We ran r2SCAN on monoclinic Cu₃POSe₃ (space group Cm) and found that its density is 5.22 g/cm³, its energy above competing phases is 122 meV/atom and its cohesive energy is 3.60 eV/atom.
We ran r2SCAN on CsRh8Si8 (space group P4/m) and found that its density is 6.73 g/cm³, its energy above competing phases is 389 meV/atom, its cohesive energy is 5.20 eV/atom and its states at Fermi level is 0.54 per eV per atom.
When triclinic dicalcium diborate (Ca₂B₂O₅) (space group P1̄) is calculated with r2SCAN, the density is 2.75 g/cm³, the energy above competing phases is 2 meV/atom and the cohesive energy is 6.48 eV/atom. When Ca2B2O5 (P21/c) is measured, the density is 2.85 g/cm³.
When orthorhombic ordered Zr₃Ge₀.₅Si₀.₅ (space group Amm2) is calculated with r2SCAN, the density is 6.37 g/cm³, the energy above competing phases is 65 meV/atom, the cohesive energy is 5.88 eV/atom and the states at Fermi level is 0.85 per eV per atom.
We ran r2SCAN+rVV10 on BaAuBi (space group P63/mmc) and found that its density is 9.33 g/cm³, its energy above competing phases is -93 meV/atom, its cohesive energy is 3.78 eV/atom and its states at Fermi level is 0.04 per eV per atom.
When BaNi3CoO8 (space group R-3m) is calculated with r2SCAN+U, the density is 4.85 g/cm³ and the states at Fermi level is 0.297 per eV per atom.
We ran r2SCAN on triclinic Fe₄RhPt₄B (space group P1) and found that its density is 13.89 g/cm³, its cohesive energy is 5.44 eV/atom and its states at Fermi level is 0.581 per eV per atom.
When monoclinic BaAgScSeS₂ (space group P2₁/m) is calculated with r2SCAN, the density is 4.99 g/cm³, the energy above competing phases is 20 meV/atom and the cohesive energy is 4.66 eV/atom.
We ran r2SCAN+rVV10 on orthorhombic Sn₉Nb₅Se₁₉ (space group Amm2) (NSP calculation) and found that its density is 6.33 g/cm³, its cohesive energy is 4.22 eV/atom and its states at Fermi level is 0.364 per eV per atom.
When Pd6PbTe (space group Fm-3m) is calculated with r2SCAN, the density is 11.99 g/cm³, the energy above competing phases is 67 meV/atom, the cohesive energy is 3.94 eV/atom and the states at Fermi level is 0.64 per eV per atom.
We ran r2SCAN on RhOs3Te8 (space group R-3) and found that its density is 10.47 g/cm³, its energy above competing phases is 23 meV/atom, its cohesive energy is 4.20 eV/atom and its states at Fermi level is 0.31 per eV per atom.
We ran r2SCAN+U+rVV10 on monoclinic Cu₃ScO₆ (space group C2/m) and found that its density is 5.03 g/cm³ and its energy above competing phases is 236 meV/atom.
When Co23OsPt8 (space group Amm2) is calculated with r2SCAN, the density is 13.29 g/cm³, the energy above competing phases is 31 meV/atom, the cohesive energy is 5.15 eV/atom and the states at Fermi level is 0.51 per eV per atom.
When rhombohedral NaLuO₂ (space group R3̄m) is calculated with r2SCAN+rVV10, the density is 7.38 g/cm³ and the cohesive energy is 5.94 eV/atom.
We ran r2SCAN on hexagonal HfRu₃Be₂Al₆ (space group P6/mmm) and found that its density is 6.63 g/cm³, its energy above competing phases is 169 meV/atom, its cohesive energy is 5.04 eV/atom and its states at Fermi level is 0.44 per eV per atom.
We ran r2SCAN+rVV10 on orthorhombic Rb₉Sc₈O₁₆ (space group Cmmm) and found that its density is 3.50 g/cm³, its energy above competing phases is 78 meV/atom, its cohesive energy is 5.47 eV/atom and its states at Fermi level is 0.04 per eV per atom.